Calculated properties

We ran r2SCAN+rVV10 on Rb2TiBr6 (Fm-3m) and found that its Rb phonon band center is 57 cm⁻¹, its Ti phonon band center is 218 cm⁻¹ and its Br phonon band center is 101 cm⁻¹.
When AgZn<sub>2</sub>GaSe<sub>4</sub> (Pm) is calculated with HSE06 with spin–orbit coupling, the n<sub>i</sub>(300 K) is 1.4e+14 cm^-3, the n<sub>i</sub>(600 K) is 8.1e+16 cm^-3 and the n<sub>i</sub>(900 K) is 9.5e+17 cm^-3.
We ran HSE06 on p-type transport in strontium gallate (P2<sub>1</sub>/c) (remark: The holes are so heavy that they may hop rather than move in bands, which the calculation assumes) and found that its S (300 K, doping 1e+18 cm⁻³) is 721 μV/K, its S (300 K, doping 1e+19 cm⁻³) is 523 μV/K, its S (300 K, doping 1e+20 cm⁻³) is 326 μV/K and its S (300 K, doping 1e+21 cm⁻³) is 144 μV/K.
When holes in Zr3Ni4Bi2Sb2 (I-42m) is calculated with r2SCAN with spin–orbit coupling (remark: The undoped crystal's own electrons and holes change the coefficient by 10 μV/K or more up to 10¹⁸ per cm³ at 600 K and up to 10¹⁹ at 900 K, and the second set's often at heavier doping and lower temperature too. Those values, of which some even have their sign reversed, hang on the gap, and on giving electrons and holes the same relaxation time. HSE06 gives these bands a gap of 0.59 eV), the maximum power factor per unit relaxation time (PF/τ) at 300 K is 8.6 ×10¹⁰ W/(m K² s), the maximum power factor per unit relaxation time (PF/τ) at 600 K is 16 ×10¹⁰ W/(m K² s) and the maximum power factor per unit relaxation time (PF/τ) at 900 K is 25 ×10¹⁰ W/(m K² s).
When hexagonal InGaO3 (P63/mmc) is calculated with r2SCAN, the F<sub>vib</sub>(50 K) is 66 meV/atom, the F<sub>vib</sub>(100 K) is 65 meV/atom, the F<sub>vib</sub>(200 K) is 57 meV/atom, the F<sub>vib</sub>(298 K) is 41 meV/atom, the F<sub>vib</sub>(600 K) is -43 meV/atom and the F<sub>vib</sub>(1000 K) is -209 meV/atom.
When CaRhIn<sub>4</sub> (Pmma) is calculated with r2SCAN, the λ<sub>ep</sub> is 0.21, the share of the total EPC constant due to the three lowest-frequency phonon branches is 19 %, the superconducting T<sub>c</sub> is 0.00 K, the anisotropic superconducting transition temperature is 0.00 K, the γ (with electron-phonon mass enhancement) is 3.3 mJ/(K² mol of formula units) and the total DOS at the Fermi level (both spins) is 0.20 per eV per atom.
We ran r2SCAN on indium orthotantalate (Pnc2) and found that its index of refraction for a-polarized light is 2.162, its n<sub>b</sub> is 2.162 and its refractive index n<sub>c</sub> (E ∥ c) is 2.084.
When CaCo<sub>2</sub>Si<sub>2</sub> (I4/mmm) is calculated with r2SCAN, the linear thermal expansion coefficient α<sub>a</sub> at 300 K is 8.2 10⁻⁶/K, the linear thermal expansion coefficient α<sub>b</sub> at 300 K is 8.2 10⁻⁶/K and the α<sub>c</sub>(300 K) is 13.3 10⁻⁶/K.
When Mg2SeS (P-4m2) is calculated with r2SCAN, the rms atomic displacement of magnesium per Cartesian direction at 298 K is 0.117 Å, the rms atomic displacement of selenium per Cartesian direction at 298 K is 0.111 Å and the rms atomic displacement of sulfur per Cartesian direction at 298 K is 0.109 Å.
When CdCrF6 (R-3) is calculated with r2SCAN+U, the F<sub>vib</sub>(50 K) is 53 meV/atom, the F<sub>vib</sub>(100 K) is 50 meV/atom, the F<sub>vib</sub>(200 K) is 36 meV/atom, the F<sub>vib</sub>(298 K) is 13 meV/atom, the F<sub>vib</sub>(600 K) is -94 meV/atom and the F<sub>vib</sub>(1000 K) is -293 meV/atom.
We ran r2SCAN on Rb<sub>2</sub>MgH<sub>4</sub> (Pnma) and found that its dω_max/dP is 40.1 cm-1/GPa, its Grüneisen parameter of the highest-frequency mode is 0.39, its minimum of −∂ln ω<sub>i</sub>/∂ln V over modes with ω<sub>i</sub> ≥ 50 cm-1 is 0.09 and its modulus of volume elasticity is 14 GPa.
When holes in Ba3SnTeS4 (Cmcm) is calculated with r2SCAN with spin–orbit coupling, the S (300 K, doping 1e+18 cm⁻³) is 611 μV/K, the S (300 K, doping 1e+19 cm⁻³) is 416 μV/K, the S (300 K, doping 1e+20 cm⁻³) is 240 μV/K and the S (300 K, doping 1e+21 cm⁻³) is 92 μV/K.
We ran r2SCAN+U on rutile-type cobaltous fluoride and found that its Co phonon band center is 221 cm⁻¹ and its F phonon band center is 294 cm⁻¹.
We ran r2SCAN on Ba3Pd2Zn2 (Immm) and found that its Fermi velocity v<sub>F</sub> (rms) is 0.39 ×10⁶ m/s, its logarithmic average phonon frequency ω<sub>log</sub> is 7.4 meV, its coupling-weighted RMS phonon energy is 9.2 meV, its EPC constant λ × second moment of the phonon energy ⟨ω²⟩ is 42 meV², its λ-weighted median phonon energy is 7.2 meV and its phonon cutoff energy is 19 meV.
When CoTiTeO6 (P-31c) is calculated with r2SCAN+U and HSE06, the highest infrared-active longitudinal optical mode frequency is 753 cm⁻¹.
We ran r2SCAN with spin–orbit coupling on IrAsS (Pca2<sub>1</sub>) and found that its undoped Seebeck coefficient α at 900 K (scattering rate ∝ DOS) is -857 μV/K.